Computed values

We ran HSE06 on As on Si's site next to interstitial H in α-quartz SiO2 [P3221] (charge +1, spin 1/2, about C1 symmetry, nucleus: O with 1 Si at 1.66 Å and 1 As at 1.71 Å, 1.71 Å from the atom with the most spin) (remark: this charge is never the stable one) and found that its p contribution to the site's PAW-sphere spin magnetisation is 0.092 electrons.
When ruthenium replacing hafnium in baddeleyite-type HfO2 (charge -3, spin 1/2, about C1 symmetry, nucleus: O with 3 Hf at 2.04 to 2.15 Å, 3.13 Å from the atom with the most spin) is calculated with HSE06 (remark: this charge is never the stable one), the p contribution to the site's PAW-sphere spin magnetisation is 0.009 electrons.
When the oxygen self-interstitial in α-Al2O3 (charge +1, spin 1/2, about C1 symmetry, nucleus: O with 4 Al at 1.87 to 2.03 Å, 3.47 Å from the atom with the most spin) is calculated with HSE06, the p contribution to the site's PAW-sphere spin magnetisation is 0.017 electrons.
We ran HSE06 on carbon replacing nitrogen in beta-Si3N4 (charge 0, spin 1/2, on the N site with 3 Si at a mean 1.73 Å, about C3h symmetry, nucleus: N with 3 Si at 1.74 Å, 2.84 Å from the atom with the most spin, mean of 2 alike) and found that its p contribution to the site's PAW-sphere spin magnetisation is 0.043 electrons.
When osmium replacing gallium in InGaZnO4 [P2/m] (Ga and Zn ordered in rows, charge +3, spin 1, about Cs symmetry, nucleus: O with 1 Os at 1.89 Å and 3 In at 2.30 to 2.39 Å, 1.89 Å from the atom with the most spin) is calculated with HSE06, the p contribution to the site's PAW-sphere spin magnetisation is 0.128 electrons.